Calculations on the point defect Ba_Ca in CaSc2In3 in P4/mmm (1 in 4) with DFT (r2SCAN) yield a N(E) within ~0.4 eV of E_F of 0.650 states/eV per atom.
Calculations on the (001) surface of V2Ni3 in Cmcm (4.1 Å film) with PET-OMat-S (machine-learned potential) yield a γ_surf of 2.29 J m-2.
Calculations on the neutral point defect Ta_Nb in HfTa4Nb2C7 in C2/m (28-atom cell) with r2SCAN-L yield a N(E) within ~0.4 eV of E_F of 0.308 states/eV per atom.
Calculations on CdZn2Se3 in P31m with r2SCAN+D3(BJ)-ATM yield a computed band gap of 1.51 eV.